Calculated properties

Y2MnRhO6 (space group P21/c); PBE; atomic volume 11 Å³/atom
Cs2NaGdCl6 (space group Fm-3m); r²SCAN+rVV10 (remark: the magnetic order is undecided); net magnetization 0.7 μB/atom
ErAgF4 (space group P4/mmm); r2SCAN; calculated density 7.00 g/cc; formation energy with respect to competing phases 27 meV per atom
CuCrO4 (space group Cmcm); r2SCAN; calculated density 4.28 g/cc; cohesive energy per atom 4.56 eV atom⁻¹
Mg2BeSe3 (space group Cmc21); r2SCAN; net magnetization 0.0 μB/atom
Mg3I2Cl4 (space group C2/m); r²SCAN+rVV10; calculated energy band gap 5.2 eV
GdPt6Tl (space group Fm-3m); r2SCAN; net magnetization 0.9 μB/atom
CsNaH2 (space group C2/c); r2SCAN; calculated minimum direct band gap 3.53 eV
Li2LuAsS (space group P3m1); r2SCAN; calculated density 5.24 g/cc; formation energy with respect to competing phases 78 meV per atom; cohesive energy per atom 4.17 eV atom⁻¹
MnCo6ZnH2 (space group Fm-3m); PBE; calculated energy band gap 0.0 eV
NaZn4Sb3 (space group P-6m2); r2SCAN; net magnetization 0.0 μB/atom
BaGa2Se4 (space group P4/nbm); PBE; net magnetization 0.0 μB/atom
Ba2PdF6 (space group Cmce); r2SCAN; ΔH_f -3.3 eV atom⁻¹
Tl2CoPdF6 (space group P4/mmm); r²SCAN+U; atomic volume 15 Å³/atom
Pb2PaO4Cl (space group P4/mmm); r²SCAN+rVV10; net magnetization 0.0 μB/atom
Cr2SbO6 (space group C2/m); r²SCAN+U; atomic volume 10 Å³/atom
HfNi3Be2 (space group Imma); r2SCAN; net magnetization 0.0 μB/atom
Mg4Co2GeO8 (space group I4/mmm), transition: Néel; r²SCAN+U fit to orders, Monte Carlo; Néel point from a spin-model fit to magnetic orders 208 K
Au2TiAl (space group Fm-3m); r2SCAN; atomic volume 16 Å³/atom
α-MoCl5 (space group C2/m); r²SCAN+U+rVV10; calculated density 3.03 g/cc; formation energy with respect to competing phases -13 meV per atom [experiment: density 2.928 g/cm³ (given as specific gravity)]
Si (space group P3121); r2SCAN; net magnetization 0.0 μB/atom
Hg2SO4 (space group P2/c); r2SCAN; electronic part of the relative permittivity at the r²SCAN level 3.79
K3PrS3 (space group R3c); r2SCAN; calculated density 3.01 g/cc; formation energy with respect to competing phases 21 meV per atom
BaCuB2O5 (space group C2); r2SCAN; spin polarisation of the current along its most favourable direction 0.0 %; max. AM spin splitting 0.00 eV; average altermagnetic spin splitting 0.000 eV
NdCuSb2 (space group P4/nmm); r2SCAN; calculated density 7.77 g/cc; formation energy with respect to competing phases -6 meV per atom; density of states at the Fermi energy 0.29 per eV per atom
SrNi5Si2P (space group Cmcm); r2SCAN; atomic volume 14 Å³/atom
LiCrSi2O6 pyroxene (space group C2/c), element: Li; r²SCAN+U; calculated E_g of the Li-free host 0.47 eV
PdCuSn (space group P63/mmc); r2SCAN; calculated density 9.81 g/cc; formation energy with respect to competing phases 159 meV per atom; cohesive energy per atom 3.93 eV atom⁻¹; density of states at the Fermi energy 0.23 per eV per atom
Cu2BeGeSe4 (space group I-42m); r2SCAN; ΔH_f -0.4 eV atom⁻¹
PmZnSbO (space group P4/nmm); HSE06 (remark: 4f levels left out); calculated minimum direct band gap 0.85 eV
elpasolite K2NaInF6; HSE06; net magnetization 0.0 μB/atom
double perovskite Pb2MgTeO6 (space group Fm-3m); HSE06; calculated minimum direct band gap 4.22 eV